| crystal | case | theory | remark | result |
|---|---|---|---|---|
| amorphous SiO2 with 4.1 OH groups/nm² | surface Si atom (bonded to 4 O, and to O of the adsorbate; 1.5 Å below the adsorbate-free surface's top heavy atom) beside intact adsorbed Hf(OMe)4, θ = 0.69 nm⁻² | r²SCAN ΔSCF on r²SCAN+rVV10 geometries | its lab check passed, but had no case like this; one small patch, and a learned potential made the glass; the surface is metastable, as it has a lower form | Si 2p3/2 BE (vs. E_vac of the adsorbate-free surface, one-point calibration to experiment) 109.06 eV; Si 2p3/2 core-level shift with respect to the substrate line 0.20 eV; initial-state term of ΔEB(Si 2p3/2) relative to the substrate line 0.36 eV; Si 2p3/2 XPS shift due to final-state effects, measured from the substrate's own peak -0.16 eV |
| unpassivated silicon (100) in the p(2×2) tilted-dimer structure | surface Si atom (bonded to 3 Si, and to C of the adsorbate; 0.4 Å below the adsorbate-free surface's top heavy atom; one of 2 alike) beside intact adsorbed C2H2, θ = 0.85 nm⁻² | PBEsol ΔSCF on r²SCAN+rVV10 geometries | - | Si 2p3/2 BE (vs. E_vac of the adsorbate-free surface, one-point calibration to experiment) 104.22 eV; Si 2p3/2 core-level shift with respect to the substrate line -0.12 eV |
| NiSi(010) (clean surface, Pnma indexing, b = shortest axis) | surface Si atom (bonded to 4 Ni and Si, and to O of the adsorbate; 0.2 Å above the adsorbate-free surface's top heavy atom; one of 2 alike) beside reacted H2O2 (split into 2 × OH (on Si)), θ = 0.89 nm⁻² | RPBE ΔSCF on r²SCAN+rVV10 geometries | its lab check passed, but had no case like this; the thin slab distorts; the surface is metastable, as it has a lower form; other products may be lower | binding energy Eb of the silicon 2p3/2 level with respect to the Fermi energy after calibration to one experimental line 99.84 eV; Si 2p3/2 core-level shift with respect to the substrate line 0.16 eV |
| bare (0001) β-Si3N4 | surface Si atom (bonded to 4 N, and to Zn of the adsorbate; 1.8 Å below the adsorbate-free surface's top heavy atom) beside reacted ZnEt2 (split into C2H5Zn (on N and Si) and C2H5 (on Si)), θ = 0.67 nm⁻² | PBEsol ΔSCF on r²SCAN+rVV10 geometries | its lab check passed, but had no case like this; the surface is metastable, as it has a lower form; other products may be lower | Si 2p3/2 BE (vs. E_vac of the adsorbate-free surface, one-point calibration to experiment) 106.91 eV; Si 2p3/2 core-level shift with respect to the substrate line 0.18 eV |